NaBiCu2O4 in P4/nmm, no. 129
functional: r2SCAN+U
average QTAIM atomic volume of Na: 8.4 Å3
average QTAIM atomic volume of Bi: 21.7 Å3
average QTAIM atomic volume of Cu: 12.4 Å3
average QTAIM atomic volume of O: 14.1 Å3

Hf3CuN in Cmcm, no. 63
functional: r2SCAN meta-GGA
zz component of the Cu electric-field-gradient tensor in its principal axis system: -4.85 ×10²¹ V/m²
EFG asymmetry (Cu): 0.91
absolute value of the nuclear quadrupole coupling constant of copper: 25.8 MHz
highest zero-field quadrupole resonance frequency of the Cu nuclei: 14.6 MHz
zz component of the N electric-field-gradient tensor in its principal axis system: -0.29 ×10²¹ V/m²
EFG asymmetry (N): 0.75

Mg3Ag4Ga in R-3m
functional: r2SCAN meta-GGA
number of electrons in occupied 4d states per Ag atom: 9.9
mean energy of the filled silver 4d states measured from the Fermi level: -5.54 eV
number of electrons in occupied 4s states per Ga atom: 1.5
mean energy of the filled gallium 4s states measured from the Fermi level: -6.56 eV
number of electrons in occupied 4p states per Ga atom: 3.2
mean energy of the filled gallium 4p states measured from the Fermi level: -3.13 eV

Ni3Te2 in R32, no. 155
functional: r2SCAN meta-GGA
closest Ni–Te contact distance: 2.51 Å

Mg3Pd4Cu in R-3m, no. 166
functional: r2SCAN meta-GGA
reflectivity at 450 nm: 56 %
reflectivity at 550 nm: 61 %
reflectivity at 633 nm: 63 %
reflectivity at 650 nm: 64 %

RbTl2AlF6 in R-3m, no. 166
functional: r2SCAN meta-GGA
ab-plane hole mass: 1.3 m0
effective hole mass along the crystallographic c axis: 22 m0

CaMnCuC in P4/nmm, no. 129
functional: r2SCAN meta-GGA
formation energy per atom: 0.0 eV per atom

C9H6O in P212121
functional: r2SCAN+rVV10
formation energy per atom: 0.1 eV per atom